Computed values

hexagonal lanthanum sesquioxide, (N_O–N_O) defect complex, charge -1, spin 1/2, on the O site with 6 La at a mean 2.73 Å and the O site with 4 La at a mean 2.39 Å, about Cs symmetry, nucleus: La with 6 O at 2.37 to 2.80 Å and 1 N at 2.74 Å, 2.74 Å from the atom with the most spin / DD-PBE0 on HSE06 geometries (remark: this charge is never the stable one; the isotropic part lacks core polarization) / isotropic part of the ¹³⁹La hyperfine tensor: -20.1 MHz / b(¹³⁹La) (A∥ = a_iso + 2b): -1.89 MHz